compound	space group	case	functional	remark	result
RuAl(110) with 6.0 Cl per nm² on its terrace	-	etch step *AlCl2 + *Cl → AlCl3(g) (the Al is an adatom, and takes Cl from the terrace), 1.00 nm² cell	transition-state theory on RPBE//r2SCAN+rVV10	not checked against measurements; its electronic state is in doubt; r2SCAN+rVV10's magnetism here may be an artefact; the products lie above the transition state	log10 of the rate coefficient for barrier crossing in s⁻¹ at 25 °C 11.6; log10 of the rate coefficient for barrier crossing in s⁻¹ at 250 °C 12.1; log10 of the rate coefficient for barrier crossing in s⁻¹ at 600 °C 12.4
aqueous cleavage of the Si-O bond of Si(OH)F2-OH by OH⁻	-	3 added explicit waters, c(etchant) = 1 mol/L, associative path instead of the lowest path located	ωB97M-V/SMD//B3LYP-D4	this method missed its lab check	Gibbs free energy barrier at 25 °C (largest rise from the reactants or any preceding minimum) 76.6 kJ mol⁻¹
[RuF(OH)$_5$]²⁻ in aqueous solution	-	octahedral, spin multiplicity 3	ωB97M-V/SMD//B3LYP-D4 with no outer waters	a species may have a lower form	Ru–F Wiberg bond index 0.40; smallest WBI between Ru and coordinated OH⁻ 0.51; highest WBI among the Ru–OH bonds 0.62
methylated amorphous SiO$_2$ with 2.8 Si-CH$_3$/nm² and 1.4 OH/nm² (model of SiOCH)	-	reaction O-[C4H12NSi]* + Ru(EtCp)2 → O-Ru(EtCp)* + [C4H12NSi]EtCp (Ru(EtCp)2 = bis(ethylcyclopentadienyl)ruthenium) at a full inhibitor layer of bis(dimethylamino)dimethylsilane (bound by SiMe2(NMe2)2 + H* → SiC4H12N* + C2H7N; 0.7 per nm²), 1.45 nm² supercell, gas pressure 10 Pa	transition-state theory on rev-vdW-DF2//r2SCAN+rVV10	not checked against measurements; a higher saddle may lie on the way; from a constrained structure, not a true saddle; one patch of a glass that a learned potential made; the slab may have a lower form; with estimated vibrations	log10 k$_{fwd}$ (k$_{fwd}$ in s⁻¹, adsorbed reactant) at 250 °C -23.0
HBr* + * → Br* + H* on Si-terminated NbSi$_2$(10-12), with * a surface site	-	-	r2SCAN+rVV10//rev-vdW-DF2	not checked against measurements	ΔE of reaction with adsorbates at infinite separation -1.94 eV
3C-SiC	F-43m	H at the C position, q = +1, H displaced from the lattice site on relaxation, similar to a vacancy–interstitial complex	HSE06 (partly with r2SCAN force constants) + T-matrix	not checked against measurements; the defect's scattering is probably a little low; a weak resonance can come from the cell's size; from a small supercell, whose images affect the defect strongly	phonon-scattering resonance frequency f$_{res}$ 4.4 THz
bare C54-TiSi2(001)	-	reaction [C4H10O3P]* + Ru(tmm)(CO)3 → [C4H10O3P]Ru(tmm)(CO)2* + CO (Ru(tmm)(CO)3 = tricarbonyl(trimethylenemethane)ruthenium) at a full inhibitor layer of butylphosphonic acid (bound by BuPO3H2 → PC4H10O3* + H*; 3.8 per nm²), less one molecule per cell,, 1.57 nm² cell	r2SCAN+rVV10	not checked against measurements; an unconfirmed saddle; the slab has a lower form	energy of the transition state with respect to the separated reactants 1.05 eV; barrier height measured from the adsorbed state 1.85 eV
ruthenium (0001) bearing a complete H adlayer in the fcc positions	-	surface Ru atom (bonded to 3 H and 9 Ru, and to P of the adsorbate; 0.3 Å above the adsorbate-free surface's top heavy atom) beside intact adsorbed PH3, θ = 0.99 nm⁻²	r2SCAN ΔSCF on r2SCAN+rVV10 geometries	its lab check passed, but had no case like this	Ru 3d5/2 core-level binding energy relative to E$_F$ (calibrated against one experimental peak) 280.01 eV; Ru 3d5/2 BE shift from the substrate signal 0.02 eV; Ru 3d5/2 initial-state shift vs. the substrate line -0.08 eV; final-state (screening) contribution to the Ru 3d5/2 binding energy shift from the substrate line 0.10 eV